DFT results

| Compound | System | Functional | Remark | Apparent barrier (transition state vs. separated reactants) [eV] |
|---|---|---|---|---|
| α-cristobalite SiO2(101) with 4.9 OCH3 per nm² | reaction OMe* + SiMe3(NMe2) → NMe2* + SiMe3(OMe) (SiMe3(NMe2) = (dimethylamino)trimethylsilane), 1.63 nm² cell | r2SCAN+rVV10 | this method missed its lab check on barriers | 1.23 |